[RPBE//r²SCAN+rVV10] α-cristobalite SiO2(101) with single silanols (one OH per surface Si) at 4.9 per nm², reaction O-GaMe2* + H2O → O-GaMe(OH)* + CH4 (co-reactant's ligand exchange; following O-H* + GaMe3 → O-GaMe2* + CH4; the grafted Ga is bonded to one O and one OH of the surface), 1.63 nm² surface cell (remark: r2SCAN+rVV10 missed its lab check on barriers): activation barrier (from the adsorbed state) = 1.30 eV, transition-state energy (relative to the separated reactants) = 0.67 eV, reverse barrier (from the adsorbed products) = 1.29 eV